- PtNi3, (111) slab, t ≈ 8 Å, outermost Pt atoms replaced with Ge: DFT-r2SCAN electronic DOS in a window of about ±0.2 eV centered on the Fermi energy 0.828 states/eV per atom, spin polarisation near the Fermi level -48.53 %, max. atomic spin moment m_s 0.777 μB
- HfSnO4 (#14): SevenNet-l3i5 (machine-learned potential) ΔE_f -2.57 eV atom⁻¹